At the PBE level, a (100)-oriented surface of orthorhombic GeN<sub>2</sub>Zn (8.3 Å thick film) shows a surface energy of 1.50 J/m2.
According to PBEsol, GeN<sub>8</sub>Si<sub>2</sub>Sn<sub>3</sub> (#6) (remark: doubtful) has a hole mass (harmonic mean over directions) of 5.218 m_e.
According to r2SCAN, a two-dimensional (2D) nanosheet of S<sub>4</sub>VW has a density of states within about 0.4 eV of the Fermi level of 0.422 states/eV per atom.
According to WC, the (100) surface of FeB-type TiSi (Pnma) (6.5 Å film) has a work function of 2.68 eV.
According to PBEsol, sulfur replacing nitrogen (S<sub>N</sub>) (next to 1 Nb and 5 Ti) in N<sub>5</sub>NbTi<sub>3</sub>Zr (#107) (S doping level: 20%) has a density of states within about 0.4 eV of the Fermi level of 0.407 states/eV per atom.
In experiments on K (bcc, Im-3m), the work function is 2.3 eV (polycrystal, photoelectric). According to revPBE, a (111)-oriented surface of bcc K (7.6 Å thick film) has a work function of 0.94 eV.
At the PBE level, molybdenum replacing niobium (Mo<sub>Nb</sub>) in 211 MAX phase AlCNb<sub>2</sub> (1 of 16 replaced) shows a density of states within about 0.4 eV of the Fermi level of 0.380 states/eV per atom.
According to PBE, nitrogen replacing oxygen (N<sub>O</sub>) (site 1 of 2) in O<sub>4</sub>SiSn (#20) (1 of 16 replaced) has a net spin moment of the cell of 1 μB.
According to PBEsol, a (110)-oriented surface of CdO (#225) (8.3 Å thick film) has a density of states within about 0.2 eV of the Fermi level of 0.216 states/eV per atom.
At the r2SCAN level, neutral molybdenum on the titanium site (Mo<sub>Ti</sub>) in HfMo<sub>2</sub>Si<sub>4</sub>Ti (#12) (simulation box of 32 atoms) shows a mean outward shift of the defect site's first shell of neighbours of -0.001 Å and a largest shift of a host atom of 0.100 Å.
According to PBE, a (100)-oriented surface of Co<sub>2</sub>FeP<sub>2</sub>W (#31) (5.4 Å thick film) has a work function of 4.47 eV.
At the PBEsol level, a neutral oxygen monovacancy (V<sub>O</sub>) (next to 1 Nb and 1 Ti) in NbO<sub>6</sub>Sr<sub>2</sub>Ti (#123) (simulation box of 30 atoms) shows a density of states within about 0.4 eV of the Fermi level of 0.305 states/eV per atom.
At the HSE06 level, AlGaInO<sub>6</sub>Sc (#146) shows a calculated band gap of 4.87 eV.
According to r2SCAN, phosphorus replacing tin (P<sub>Sn</sub>) in Ge<sub>3</sub>Sn (#156) (P doping level: 11.1%) has a lattice constant a of 4.140 Å, a lattice constant c of 6.841 Å, a mean distance from the doped site to its 4 nearest neighbours of 2.426 Å and a change in volume per atom of -1.621 %.
According to PET-OMAD-S (machine-learned potential), Sn2GeSi5 (P1) has a shear modulus (Hill average) of 35.26 GPa, a Young's modulus (Hill average) of 90.13 GPa, a highest zone-centre vibration of the computed cell of 478.3 cm⁻¹, an energy of mixing from Sn3Si5 and Ge3Si5 in the Cm structure of 19.54 meV/atom, a Poisson's ratio (Hill average) of 0.278 and a Vickers hardness (empirical estimate) of 5.324 GPa.
According to PBEsol, a (10-10)-oriented film of MoP (roughly 8 Å in thickness, outermost P sites occupied by As) has a density of states within about 0.2 eV of the Fermi level of 0.606 states/eV per atom.
At the PBE level, a (001)-oriented surface of BiCa<sub>2</sub> (#139) (8.5 Å thick film) shows an ionization energy of 2.94 eV.
At the PBE+D3(BJ) level, ClNZn<sub>2</sub> (#160) shows a lowest optical phonon at the zone centre (negative if imaginary) of 72.39 cm⁻¹.
At the HSE06@PBE level, a (010)-oriented surface of AlAs<sub>3</sub>GaIn (#8) (6.2 Å thick film) shows a calculated smallest direct gap of 1.398 eV.
In the lab, Li2S (Fm-3m) shows a = 5.71 Å (fluorite, X-ray diffraction) and a density of 1.66 g/cm³ (given as specific gravity). According to r2SCAN, antifluorite Li<sub>2</sub>S has a lattice constant a of 5.683 Å, a density of 1.662 g/cm³, a mean distance to the nearest neighbour of 2.461 Å and a shortest distance between two atoms of 2.461 Å.
At the PBE level, Pb4S3Te (C2/m) shows a shortest distance between two atoms of 3.005 Å.
According to PBEsol, a neutral Cu interstitial in Ge3Si7 (R3m) (30-atom cell, Si-rich) (remark: doubtful: it includes the strain energy of another functional's geometry) has a formation energy of 1.25 eV.
At the SevenNet-l3i5 (machine-learned potential) level, NiRuSi<sub>2</sub> (#123) shows a volume of 12.1 Å³/atom.
According to r2SCAN, indium replacing silicon (In<sub>Si</sub>) (site 1 of 2) in BaSi<sub>4</sub>Sr (#164) (1 of 16 replaced) has a substitution energy of 0.24 eV.
At the PBE level, a (100)-oriented surface of NiSi<sub>2</sub> (#140) (5.5 Å thick film) (remark: doubtful: it includes the strain energy of another functional's geometry) shows a surface energy of 1.14 J/m2.
According to PET-OMAD-S (machine-learned potential), C<sub>2</sub>N<sub>2</sub>Nb<sub>3</sub>Ta (#139) has a bulk modulus of 304 GPa.
According to PBEsol, a (10-10)-oriented surface of C<sub>2</sub>TaTi (#166) (3.6 Å thick film) has a mean distance to the nearest neighbour of 2.057 Å, a distance between the film's outermost nuclei of 2.304 Å and a shortest distance between two atoms of 2.041 Å.
According to PBEsol, a (10-10)-oriented surface of Hg<sub>2</sub>Na (#191) (13.4 Å thick film) has a work function of 3.86 eV.
At the MACE-MPA-0+D3(BJ) (machine-learned potential) level, LiAuI4 (P21/c) shows a formation energy of -0.75 eV/atom.
At the LDA level, a (11-20) film of YB2 (about 10 Å thick) shows a density of states within about 0.2 eV of the Fermi level of 0.484 states/eV per atom.
At the r2SCAN level, a (11-20)-oriented surface of AlB2-type B<sub>2</sub>Cr (#191) (5.9 Å thick film) shows a density of states within about 0.2 eV of the Fermi level of 0.287 states/eV per atom, a spin polarisation near the Fermi level of -27.65 % and a largest spin moment on one atom of 0.973 μB.
According to PBE, the (100) surface of Y2Si3N4O3 (P-421m) (11.5 Å film) has a mean distance to the nearest neighbour of 1.761 Å, a distance between the film's outermost nuclei of 10.25 Å and a shortest distance between two atoms of 1.587 Å.